When Fe2IrNi (space group P2/m, monoclinic) is calculated with SevenNet-l3i5 (machine-learned potential) (remark: not the ground state), the E_f is 0.03 eV/atom.
We ran optB88-vdW on MoS2Se2W (space group P-6m2, hexagonal) (at 6 GPa) and found that its V/N is 18.1 Å³/atom.
When a sheet of HfS2 is calculated with PBEsol, the cell length a is 3.597 Å, the mean nearest-neighbour distance is 2.533 Å, the thickness t measured between outermost atomic centres is 2.901 Å, the min. Hf–1NN distance is 2.533 Å and the largest Hf–ligand distance in the first coordination shell is 2.533 Å.
When spinel AlO4V2 (space group Fd-3m, cubic) (started as Imma) is calculated with r²SCAN+rVV10 (remark: not the ground state), the electronic density of states near the Fermi level (within about 0.4 eV) is 0.432 states/eV per atom and the spin polarization near E_F is 99.31 %.
We ran PBEsol on MoN2Zr (space group P-3m1, trigonal) (+3% biaxial strain in the (11-20) plane) and found that its cell length a is 2.987 Å, its cell length c is 5.982 Å, its density is 7.932 g cm⁻³, its mean nearest-neighbour distance is 2.233 Å, its min. Mo–1NN distance is 2.202 Å and its largest Mo–ligand distance in the first coordination shell is 2.212 Å.
We ran PBEsol on MnO6Se2 (space group P21/c, monoclinic) (-1.5% uniaxial strain along [001]) and found that its hole effective mass m_h* harmonically averaged over directions is 3.241 m_e, its largest atomic spin magnetic moment is 2.672 μB, its energy relative to the unstrained structure is 0.508 meV atom⁻¹ and its uniaxial stress (tension positive) is -0.694 GPa.
When an isolated sheet of MoSe2 (-1.2% uniaxial strain in its plane, at right angles to a shortest lattice vector) is calculated with PBEsol, the mean nearest-neighbour distance is 2.506 Å, the thickness t measured between outermost atomic centres is 3.340 Å, the min. Mo–1NN distance is 2.506 Å, the largest Mo–ligand distance in the first coordination shell is 2.515 Å and the in-plane lateral strain is 0.268 %.
We ran PBEsol on AlAs2Ga2P (space group Imm2, orthorhombic) and found that its transverse elastic wave velocity in the polycrystal is 3.189 km s⁻¹ and its elastic Debye temperature θ_D is 374.6 K.
When PdPtTe4 (space group C2/m, monoclinic) (+0.8% biaxial strain in the (001) plane) is calculated with PBEsol, the largest Pd–ligand distance in the first coordination shell is 2.711 Å and the lattice strain perpendicular to the (001) planes is -0.796 %.
We ran optB88-vdW on C6Si5Sn (space group P3m1, trigonal) and found that its computed band gap is 0.98 eV.
We ran PBEsol on CdMg2O4Zn (space group Pm, monoclinic) and found that its bulk modulus K is 120 GPa.
When Cs4BiTaCl12 (space group R-3m) (-0.5% biaxial strain in the (0001) plane) is calculated with PET-MAD-S 1.6+D3(BJ) (machine-learned potential), the V/N is 31.2 Å³/atom.